TaB2 (tantalum diboride) in #191, diffusion of interstitial Ti by optB86b-vdW on r2SCAN geometries (remark: not checked against measurements) → migration barrier (within the (001) plane) 1.70 eV, migration barrier (in all three dimensions) 1.83 eV, solution energy at the highest saddle (against bulk Ti) 10.62 eV, energy of the true interstitial above the lowest form, where it takes a host atom's site 0.54 eV, migration barrier as a true interstitial, never resting on a host atom's site 1.15 eV
NbSi2 in P6222, Ca migration by the vacancy mechanism, on Si's site, paired with a vacancy of Si by optB86b-vdW on r2SCAN geometries (remark: not checked against measurements; activation energies built on it missed their lab check) → migration barrier (along [001]) 1.80 eV, upper bound on the migration barrier (in all three dimensions) 2.11 eV, top of the highest hop in which the guest moves (above the lowest guest-vacancy pair) 1.68 eV
AuAl2 (purple plague) in #225, W diffusing by the vacancy mechanism, on Al's site, paired with a vacancy of Al by PBEsol on r2SCAN geometries (remark: not checked against measurements; activation energies built on it missed their lab check) → migration barrier (in all three dimensions) 2.20 eV, top of the highest hop in which the guest moves (above the lowest guest-vacancy pair) 2.20 eV
NiAl in Pm-3m, In migration by the vacancy mechanism, starting from In on Ni's site and a vacancy of Ni, whose lowest pair has In moved to Al's site by RPBE on r2SCAN geometries (remark: not checked against measurements; an upper bound; activation energies built on it missed their lab check) → migration barrier (in all three dimensions) 2.41 eV, top of the highest hop in which the guest moves (above the lowest guest-vacancy pair) 1.09 eV
TiC (titanium carbide) in #225, Fe diffusing by the vacancy mechanism, on Ti's site, paired with a vacancy of Ti by RPBE on r2SCAN geometries (remark: not checked against measurements; an upper bound; a lower path may be missing; activation energies built on it missed their lab check) → migration barrier (in all three dimensions) 5.78 eV, top of the highest hop in which the guest moves (above the lowest guest-vacancy pair) 5.64 eV
HfC (hafnium carbide) in #225, Mg diffusing by the vacancy mechanism, on Hf's site, paired with a vacancy of Hf by PBEsol on r2SCAN geometries (remark: not checked against measurements; a lower path may be missing; activation energies built on it missed their lab check) → migration barrier (in all three dimensions) 5.05 eV, top of the highest hop in which the guest moves (above the lowest guest-vacancy pair) 2.42 eV
MoN (molybdenum mononitride) in #62, diffusion of interstitial Ta, axes b < c < a by RPBE on r2SCAN geometries (remark: not checked against measurements; the perfect host can distort, which makes this less sure) → migration barrier (along [100]) 2.26 eV, migration barrier (in all three dimensions) 2.53 eV, solution energy at the highest saddle (against bulk Ta) 8.82 eV, energy of the true interstitial above the lowest form, where it takes a host atom's site 1.75 eV, migration barrier as a true interstitial, never resting on a host atom's site 3.84 eV
α-quartz germanium dioxide in #152, diffusion of interstitial Ag, path: the lowest for long-range travel along one line, charge +1 by PBEsol (remark: not checked against measurements) → migration barrier 0.17 eV, migration volume (positive if pressure raises the barrier) 3.5 Å³, slope of the migration barrier with tensile biaxial strain in the (001) plane -21 meV/%, slope of the migration barrier with tensile strain under uniaxial stress along [100] (minimum over orientations) -50 meV/%, slope of the migration barrier with tensile strain under uniaxial stress along [100] (maximum over orientations) 14 meV/%
ScAl in #221, Ti diffusing by the vacancy mechanism, on Sc's site, paired with a vacancy of Sc by PBEsol on r2SCAN geometries (remark: not checked against measurements; the whole cell distorts, so it may depend on the cell's size; activation energies built on it missed their lab check) → migration barrier (in all three dimensions) 1.84 eV, top of the highest hop in which the guest moves (above the lowest guest-vacancy pair) 1.84 eV
atomic Ti adsorbed on the Si-terminated surface of (021)-oriented C49 TiSi2, top atoms shifted to the lowest form found in the cut's own cell by PBEsol (remark: the same calculation in r2SCAN missed its lab check on pure metals' adatoms; a lower path may exist; may not be converged with the cell's size; uses lower magnetic states in which it wasn't relaxed) → migration barrier (along [100]) 1.21 eV, activation energy of diffusion, formation plus migration (along [100], stoichiometric crystal at 300 °C) 2.71 eV, migration barrier counted from the lowest metastable state on its path (along [100]) 0.86 eV
BN (boron nitride) in #216, diffusion of interstitial Si, path: the lowest for long-range travel, charge +2 by PBEsol (remark: not checked against measurements) → migration barrier 3.89 eV
zinc-blende gallium phosphide, diffusion of interstitial Hf, path: the lowest for long-range travel, charge +4 by HSE06 (remark: not checked against measurements) → migration barrier 2.42 eV, migration volume (positive if pressure raises the barrier) 1.4 Å³, slope of the migration barrier with tensile biaxial strain in the (001) plane -9 meV/%, slope of the migration barrier with tensile strain under uniaxial stress along [110] (minimum over orientations) -48 meV/%, slope of the migration barrier with tensile strain under uniaxial stress along [110] (maximum over orientations) 40 meV/%
diffusion of the pair of substitutional Ag and a vacancy on Al sites in bulk L12 Al3Sc by RPBE (remark: not checked against measurements) → migration barrier 0.96 eV
V2AlC in P63/mmc, Mg migration by the vacancy mechanism, on Al's site, paired with a vacancy of Al by optB86b-vdW on r2SCAN geometries (remark: not checked against measurements; activation energies built on it missed their lab check) → migration barrier (within the (001) plane) 0.82 eV, top of the highest hop in which the guest moves (above the lowest guest-vacancy pair) 0.78 eV
Zr (zirconium) in #194, Ge diffusing by the vacancy mechanism, on Zr's site, paired with a vacancy of Zr by r²SCAN (remark: not checked against measurements) → migration barrier (within the (001) plane) 1.07 eV, upper bound on the migration barrier (in all three dimensions) 1.22 eV, top of the highest hop in which the guest moves (above the lowest guest-vacancy pair) 1.07 eV, solute-vacancy binding energy (positive if they attract) 0.20 eV
Ni2Al3 in P-3m1, W migration by the vacancy mechanism, on Al's site, paired with a vacancy of Al by RPBE on r2SCAN geometries (remark: not checked against measurements; activation energies built on it missed their lab check) → migration barrier (within the (001) plane) 0.98 eV, upper bound on the migration barrier (in all three dimensions) 1.34 eV, top of the highest hop in which the guest moves (above the lowest guest-vacancy pair) 0.98 eV
TiTaN2 in #141, migration of the In_N–V_N pair, an ordered alloy by r²SCAN (remark: not checked against measurements; activation energies built on it missed their lab check) → migration barrier (along [010]) 2.29 eV, upper bound on the migration barrier (in all three dimensions) 2.37 eV, top of the highest hop in which the guest moves (above the lowest guest-vacancy pair) 0.87 eV
RuSi (ruthenium monosilicide) in #221, Os diffusing by the vacancy mechanism, starting from Os on Si's site and a vacancy of Si, whose lowest pair has Os moved to Ru's site by RPBE on r2SCAN geometries (remark: not checked against measurements; activation energies built on it missed their lab check) → migration barrier (in all three dimensions) 1.77 eV, top of the highest hop in which the guest moves (above the lowest guest-vacancy pair) 1.77 eV
Ta4N3 in #139, diffusion of interstitial Au, vacancy-ordered rock-salt structure by r²SCAN (remark: not checked against measurements; the ideal crystal is unstable in this method; a lower path may be missing) → migration barrier (within the (001) plane) 4.09 eV, upper bound on the migration barrier (in all three dimensions) 4.45 eV, solution energy at the highest saddle (against bulk Au) 10.30 eV
V2N (divanadium nitride) in #162, Os diffusing by the vacancy mechanism, on V's site, paired with a vacancy of V by RPBE on r2SCAN geometries (remark: not checked against measurements; activation energies built on it missed their lab check) → migration barrier (within the (001) plane) 2.81 eV, upper bound on the migration barrier (in all three dimensions) 3.98 eV, top of the highest hop in which the guest moves (above the lowest guest-vacancy pair) 2.81 eV
cubic yttrium oxide, migration of the Fe_Y–V_Y pair, path: the lowest for long-range travel, charge -3 by PBEsol (remark: not checked against measurements) → migration barrier 2.25 eV
Ti2AlN in #194, Na diffusing by the vacancy mechanism, on Al's site, paired with a vacancy of Al by optB86b-vdW on r2SCAN geometries (remark: not checked against measurements; activation energies built on it missed their lab check) → migration barrier (within the (001) plane) 0.70 eV, top of the highest hop in which the guest moves (above the lowest guest-vacancy pair) 0.38 eV
Ta (tantalum) in #136, diffusion of interstitial Ag by r²SCAN (remark: not checked against measurements; a lower path may be missing; activation energies built on it missed their lab check) → migration barrier (along [001]) 1.10 eV, migration barrier (in all three dimensions) 1.20 eV
α-calcium fluoride, diffusion of interstitial N, path: the lowest for long-range travel, charge -1 by PBEsol (remark: not checked against measurements) → migration barrier 0.55 eV